{"compound": "Hg₂Cd₂Mg₂S₄TeSe", "space_group": "Cm", "system": "2/2 SL", "method": "PBEsol", "volume [Å³ per atom]": 26.3}
{"compound": "ordered Ta₀.₅Nb₀.₅Pd₃", "space_group": "P2₁/m", "system": "2/2 SL", "method": "r2SCAN", "energy of formation [eV per atom]": -0.46}
{"compound": "Al₂MgSe₂S₂", "space_group": "P4̄", "system": "2/2 SL", "method": "HSE06+BSE", "refractive index at 589 nm with excitons": 2.432}
{"compound": "ditungsten boride", "space_group": "I4/mcm", "method": "rMGGAC", "density of states within about 0.4 eV of the Fermi level [states/eV per atom]": 0.486}